gaseous GaMe2, name: dimethylgallium by G0W0@ωB97X-D3(BJ)//ωB97X-D3(BJ) (remark: not checked against measurements) => binding energy of occupied level 1 (counted from the highest, with levels of like energy grouped) 7.1 eV, binding energy of occupied level 2 (counted from the highest, with levels of like energy grouped) 9.6 eV, binding energy of occupied level 3 (counted from the highest, with levels of like energy grouped) 10.2 eV, binding energy of occupied level 4 (counted from the highest, with levels of like energy grouped) 12.9 eV, binding energy of occupied level 5 (counted from the highest, with levels of like energy grouped) 13.9 eV, binding energy of occupied level 6 (counted from the highest, with levels of like energy grouped) 14.1 eV
gaseous CF3OCF=CF2, name: perfluoro(methyl vinyl ether) by G0W0@ωB97X-D3(BJ)//ωB97X-D3(BJ) => binding energy of occupied level 1 (counted from the highest, with levels of like energy grouped) 10.7 eV, binding energy of occupied level 2 (counted from the highest, with levels of like energy grouped) 14.2 eV, binding energy of occupied level 3 (counted from the highest, with levels of like energy grouped) 15.6 eV, binding energy of occupied level 4 (counted from the highest, with levels of like energy grouped) 16.1 eV, binding energy of occupied level 5 (counted from the highest, with levels of like energy grouped) 16.7 eV, binding energy of occupied level 6 (counted from the highest, with levels of like energy grouped) 17.2 eV
gaseous SiCl3(dmp), name: trichloro(3-dimethylaminopropyl)silane by G0W0@ωB97X-D3(BJ)//ωB97X-D3(BJ) => binding energy of occupied level 1 (counted from the highest, with levels of like energy grouped) 8.9 eV, binding energy of occupied level 2 (counted from the highest, with levels of like energy grouped) 11.2 eV, binding energy of occupied level 3 (counted from the highest, with levels of like energy grouped) 11.2 eV, binding energy of occupied level 4 (counted from the highest, with levels of like energy grouped) 11.5 eV, binding energy of occupied level 5 (counted from the highest, with levels of like energy grouped) 11.7 eV, binding energy of occupied level 6 (counted from the highest, with levels of like energy grouped) 12.3 eV
gaseous ZrCp(NH2)3, name: triamido(cyclopentadienyl)zirconium by G0W0@ωB97X-D3(BJ)//ωB97X-D3(BJ) (remark: not checked against measurements) => binding energy of occupied level 1 (counted from the highest, with levels of like energy grouped) 8.7 eV, binding energy of occupied level 2 (counted from the highest, with levels of like energy grouped) 9.1 eV, binding energy of occupied level 3 (counted from the highest, with levels of like energy grouped) 9.6 eV, binding energy of occupied level 4 (counted from the highest, with levels of like energy grouped) 11.9 eV, binding energy of occupied level 5 (counted from the highest, with levels of like energy grouped) 12.3 eV, binding energy of occupied level 6 (counted from the highest, with levels of like energy grouped) 13.2 eV